{"compound": "Mg2PdAu4Zn", "space_group": "No. 123", "method": "DFT-r2SCAN", "Bader volume averaged over Mg sites [Å³]": 5.5, "Bader volume averaged over Pd sites [Å³]": 18.1, "Bader volume averaged over Au sites [Å³]": 22.6, "Bader volume averaged over Zn sites [Å³]": 12.6}
{"compound": "RaCu3O4", "space_group": "No. 65", "method": "r²SCAN+U", "Bader volume averaged over Ra sites [Å³]": 27.9, "Bader volume averaged over Cu sites [Å³]": 13.7, "Bader volume averaged over O sites [Å³]": 14.4}
{"compound": "Gd2ReB6", "space_group": "No. 55", "method": "DFT-r2SCAN", "Bader volume averaged over Gd sites [Å³]": 14.3, "Bader volume averaged over Re sites [Å³]": 15.5, "Bader volume averaged over B sites [Å³]": 9.2}
{"compound": "Tl2Mg2Mo3O12", "space_group": "No. 198", "method": "DFT-r2SCAN", "Bader volume averaged over Tl sites [Å³]": 32.4, "Bader volume averaged over Mg sites [Å³]": 4.6, "Bader volume averaged over Mo sites [Å³]": 11.0, "Bader volume averaged over O sites [Å³]": 17.0}